First-principles data

rev-vdW-DF2//r2SCAN+rVV10 run on acetylacetone (enol) adsorbed on Si(111), with one OH on each top Si atom, coverage 0.87 per nm², intact (remark: not checked against measurements; an idealized termination) finished: adsorption energy (negative if bound) = -0.76 eV
RPBE//rev-vdW-DF2 run on adsorbed H2O on Mo(321) with preadsorbed I at 6.3 atoms/nm², 1.11 nm² cell (remark: the same calculation in rev-vdW-DF2 missed its lab check on clean surfaces) finished: adsorption energy (negative if bound) = -0.15 eV, change in adsorption energy from the clean surface (positive if weaker) = 0.32 eV